{"formula": "Bi₂O₂Te (bismuth oxytelluride)", "sg": "#139", "case": "+3% axial strain in the [001] direction", "xc": "HSE03", "remark": "without LO-TO splitting", "ω_max(Γ) [cm⁻¹]": 401}
{"formula": "Ru₅PtAl₆", "sg": "#12", "xc": "MACE-MPA-0 (machine-learned potential)", "θD from elastic constants [K]": 526.8}
{"formula": "ZrTi₂Se₆", "sg": "#164", "case": "-3.6% axial strain along [11̄00] at fixed cross-section", "xc": "r²SCAN+D3(BJ)", "remark": "without LO-TO splitting", "ω_max(Γ) [cm⁻¹]": 314}
{"formula": "KCd₂InTe₂Se₂", "sg": "#42", "xc": "PBEsol", "bulk modulus B0 [GPa]": 24}